First-principles data

| formula | symmetry | functional | result |
|---|---|---|---|
| Ba4Zn5Al | I4mm | r2SCAN meta-GGA | cell volume per atom 32.4 A^3/atom |
| PuPbCl₆ | R3̄ | r2SCAN+rVV10 | effective DOS Nv (T = 300 K) 2.3e+19 cm⁻³; energy separation to the next valence band of the same spin 0.47 eV; energy distance to the opposite-spin VBM 0.49 eV |